Task: estimate the r2SCAN+rVV10 result for the cubic ScPt (111)/InSe (0001) [P63/mmc] interface.
Answer: shortest interatomic distance across the interface 2.49 Å and dipole potential step across the interface -2.36 eV